Crystal, Symmetry, System, Functional, Remark, Result, lab value
Ta₆Mo intermetallic, -, "film with its surfaces parallel to the (101̄1) planes, ~8 Å thick ({653} of the parent cubic lattice), outermost Ta replaced by V", HSE, doubtful: this k-mesh is coarse for a metal, E_vac − E_F 4.10 eV, -
M'-yttrium tantalate, "P2/c, no. 13", "Cd dopant on an Y site, substitution level 1/4", OFR2, doubtful: it includes the strain energy of another functional's geometry, ΔE_sub 8.88 eV, -
tetragonal Ir₃Ga₂Al intermetallic, "P4/mmm, no. 123", "(110) slab, 8.5 Å thick film", optB88-vdW, doubtful: it includes the strain energy of another functional's geometry, surface energy per unit area 1.48 J/m^2, -
rhombohedral strontium tin hydride (SrSnH₆), "R3̄, no. 148", -, HSE03, -, computed bandgap energy 1.78 eV, -
hexagonal Ti₄GeN₃, "P6₃/mmc, no. 194", "Sn dopant on a Ge site, 25% Sn doping", GGA-PBEsol, -, density of electronic states g(E) within roughly 0.4 eV on either side of the Fermi level 0.456 states/eV per atom, -
Y2ZnIn, -, "(110) film, about 8 Å thick", LDA, doubtful, density of electronic states g(E) within roughly 0.2 eV on either side of the Fermi level 0.881 states/eV per atom, -
monoclinic Ag₂Te₃Mo₃O₁₆, "C2, no. 5", "neutral O vacancy (site 3 of 8), 24 atoms per supercell", r²SCANh, -, computed E_gap (HOMO-LUMO) 1.784 eV; total spin magnetic moment of the cell 2 μB, -
rhombohedral KNaBeGeCl₆, "R3, no. 146", -, GGA-PBEsol, -, elastic stiffness c44 5.30 GPa; highest zone-center phonon frequency of the computed cell 714.1 cm-1; enthalpy of mixing ΔH_mix from the R3 end members K₂BeGeCl₆ and Na₂BeGeCl₆ 6.187 meV per atom; Poisson's ratio ν_H in the Hill approximation 0.349; isotropic aggregate V_P 2.957 km/s; polycrystalline shear wave velocity 1.424 km/s, -
RbAu2PSe4, I222, "(010) surface, 8.0 Å film", r²SCAN, -, computed E_g (direct) 2.188 eV, -
(010)-oriented monoclinic CsHSe surface, "P2₁/m, no. 11", 11.1 Å thick film, r²SCAN, -, surface energy per unit area 0.17 J/m^2, -
tetragonal rubidium osmium oxide (Rb₂OsO₄), "I4̄2m, no. 121", "(101) slab, 5.1 Å thick film", HSE, -, valence band maximum below the vacuum level 4.34 eV, -
trigonal In₂Al₂N₃P, "P3m1, no. 156", -, SevenNet-l3i5 (machine-learned potential), -, formation energy per atom -0.46 eV/atom, -
cubic trimanganese silicide, "Fm3̄m, no. 225", "Ir dopant on a Mn site (next to 8 Mn), 16.7% Ir doping", BEEF-vdW, -, density of electronic states g(E) within roughly 0.4 eV on either side of the Fermi level 0.853 states/eV per atom; spin polarization around the Fermi energy -5.62 %; total spin magnetic moment of the cell 7.952 μB; maximum site-projected spin moment 1.853 μB, -
D022 niobium trialuminide, -, "W dopant on an Al site (site 2 of 2), substitution level 1/27", HSEsol, -, density of electronic states g(E) within roughly 0.4 eV on either side of the Fermi level 0.255 states/eV per atom, -
triclinic cesium tin sulfide (CsSnS₃), "P1̄, no. 2", "(110) slab, 14.4 Å thick film", TASK, -, computed bandgap energy 2.68 eV, "bulk CsSnS3 (triclinic, P-1): band gap = 2.44 eV"
(010)-oriented monoclinic Cu₂HgGeS₃Se surface, "Cm, no. 8", 11.7 Å thick film, r²SCAN+SOC, doubtful: it includes the strain energy of another functional's geometry, surface energy per unit area 0.50 J/m^2, -